| Compound | Symmetry | Case | Method | Result |
|---|---|---|---|---|
| LaMn2Sn2N (lanthanum manganese tin nitride) | Cmmm | - | PBEsol+DMFT | largest lasting magnetic moment of any d shell in the paramagnetic regime 3.503 μ_B; largest instantaneous d-shell magnetic moment 3.723 μ_B |
| NiTi2S4 (nickel titanium sulfide) | C2/m | pressurized to 2 GPa | PBEsol+DMFT | largest lasting magnetic moment of any d shell in the paramagnetic regime 0.201 μ_B; largest instantaneous d-shell magnetic moment 1.522 μ_B; quasiparticle mass renormalisation 1.414 |
| In2PbFeCl6 (indium lead iron chloride) | R-3 | uniaxially strained by -2.4% along [11-20] | PBEsol+DMFT | largest lasting magnetic moment of any d shell in the paramagnetic regime 3.833 μ_B; largest instantaneous d-shell magnetic moment 3.856 μ_B |
| Co-Ni-Cu-Ru compound Co2Ni2CuRu2 | Pm | - | PBEsol+DMFT | largest lasting magnetic moment of any d shell in the paramagnetic regime 1.031 μ_B; largest instantaneous d-shell magnetic moment 1.697 μ_B; quasiparticle mass renormalisation 2.002 |
| CrN | I4/mmm | +2% biaxial strain in the (110) plane | PBEsol+DMFT | largest lasting magnetic moment of any d shell in the paramagnetic regime 2.800 μ_B; largest instantaneous d-shell magnetic moment 3.018 μ_B |
| MoCl6 (molybdenum chloride) | P-31m | pressurized to 2 GPa | PBEsol+DMFT | largest lasting magnetic moment of any d shell in the paramagnetic regime 0.042 μ_B; largest instantaneous d-shell magnetic moment 1.700 μ_B |
| Ti3C2O | C2/m | - | PBEsol+DMFT | largest lasting magnetic moment of any d shell in the paramagnetic regime 0.071 μ_B; largest instantaneous d-shell magnetic moment 1.488 μ_B; quasiparticle mass renormalisation 1.137 |
| Hf3PdO | Cmcm | - | PBEsol+DMFT | largest lasting magnetic moment of any d shell in the paramagnetic regime 0.024 μ_B; largest instantaneous d-shell magnetic moment 0.858 μ_B; quasiparticle mass renormalisation 1.004 |